First-principles data

| crystal | space group | system | theory | result |
|---|---|---|---|---|
| In8As3Sb5 | R3m | - | r2SCAN | unit-cell edge length a 4.521 Å; unit-cell edge length c 88.57 Å |
| tetragonal hafnium niobium carbide Hf4NbC5 | I4/m | molybdenum-on-niobium substitution (Mo_Nb), 1 in 4 | r2SCAN | unit-cell edge length a 7.267 Å; unit-cell edge length c 4.598 Å; doped-site bond distance d_avg, averaged over the 6 nearest neighbours 2.272 Å; per-atom volume change ΔV/V0 -0.498 % |
| Mg3AuN | Pm-3m | - | r2SCAN | unit-cell edge length a 4.229 Å |
| tetragonal intermetallic LaTa2Ir2 | I4/mmm | - | r2SCAN | unit-cell edge length a 4.461 Å; unit-cell edge length c 10.68 Å |
| tetragonal intermetallic Ir2ZnAl | P4/mmm | manganese-on-iridium substitution (Mn_Ir), 1 in 16 | PBEsol | unit-cell edge length a 2.984 Å; unit-cell edge length c 5.997 Å; doped-site bond distance d_avg, averaged over the 8 nearest neighbours 2.626 Å; per-atom volume change ΔV/V0 0.080 % |
| tetragonal ordered Nb2W2.5Mo0.5 | P4/mmm | - | r2SCAN | unit-cell edge length a 3.209 Å; unit-cell edge length c 16.11 Å; calculated density 13.89 g/cm³; mean nearest-neighbour distance 2.774 Å; shortest interatomic contact 2.749 Å |
| tetragonal cobalt hafnium silicide Co2HfSi2 | I4/mmm | manganese-on-cobalt substitution (Mn_Co), 1 in 10 | r2SCAN | unit-cell edge length a 3.727 Å; unit-cell edge length c 9.474 Å; doped-site bond distance d_avg, averaged over the 4 nearest neighbours 2.218 Å; per-atom volume change ΔV/V0 0.708 % |
| rhombohedral ordered InTe0.5Se0.25S0.25 | R3m | chlorine-on-tellurium substitution (Cl_Te) (site 2 of 2), 1 in 8 | r2SCAN+D3(BJ) | unit-cell edge length a 4.127 Å; unit-cell edge length c 51.20 Å; doped-site bond distance d_avg, averaged over the 3 nearest neighbours 2.738 Å; per-atom volume change ΔV/V0 -0.752 % |
| CaYAuSeTe2 | Cmcm | Mg substituting for Au, 1 in 6 | r2SCAN | unit-cell edge length a 4.256 Å; b-axis length 14.32 Å; unit-cell edge length c 10.84 Å; doped-site bond distance d_avg, averaged over the 4 nearest neighbours 2.633 Å; per-atom volume change ΔV/V0 0.476 % |
| tetragonal Cs2RbNbOF5 | I4mm | tantalum-on-niobium substitution (Ta_Nb), 1 in 4 | r2SCAN | unit-cell edge length a 6.677 Å; unit-cell edge length c 9.363 Å; mean separation between the doped site and its nearest neighbour (NN) 1.788 Å; per-atom volume change ΔV/V0 0.154 % |
| hexagonal intermetallic Ni2InBi | P-6m2 | - | r2SCAN | unit-cell edge length a 5.359 Å; unit-cell edge length c 8.665 Å |
| rhombohedral intermetallic Ta2Fe3Ni | R-3m | tungsten-on-tantalum substitution (W_Ta), 1 in 8 | PBEsol | unit-cell edge length a 4.686 Å; unit-cell edge length c 11.75 Å; doped-site bond distance d_avg, averaged over the 16 nearest neighbours 2.787 Å; per-atom volume change ΔV/V0 -0.600 % |
| rhombohedral KBO2 (potassium metaborate) | R-3c | germanium-on-boron substitution (Ge_B), 1 in 12 | HSE06 | unit-cell edge length a 12.90 Å; unit-cell edge length c 7.539 Å; doped-site bond distance d_avg, averaged over the 3 nearest neighbours 1.768 Å; per-atom volume change ΔV/V0 2.806 % |
| tetragonal CuBO2 | I-42d | aluminum-on-boron substitution (Al_B), 1 in 10 | r2SCAN | unit-cell edge length a 4.347 Å; unit-cell edge length c 7.017 Å; doped-site bond distance d_avg, averaged over the 4 nearest neighbours 1.748 Å; per-atom volume change ΔV/V0 3.361 % |
| orthorhombic magnesium cadmium zinc selenide MgCdZnSe3 | Imm2 | iron-on-zinc substitution (Fe_Zn), 1 in 5 | r2SCAN | unit-cell edge length a 4.179 Å; b-axis length 4.183 Å; unit-cell edge length c 17.78 Å; doped-site bond distance d_avg, averaged over the 4 nearest neighbours 2.488 Å; per-atom volume change ΔV/V0 0.118 % |
| tetragonal Ga4NAs2Sb | I-4 | carbon-on-nitrogen substitution (C_N), 1 in 4 | r2SCAN | unit-cell edge length a 5.487 Å; unit-cell edge length c 10.99 Å; doped-site bond distance d_avg, averaged over the 4 nearest neighbours 2.006 Å; per-atom volume change ΔV/V0 0.169 % |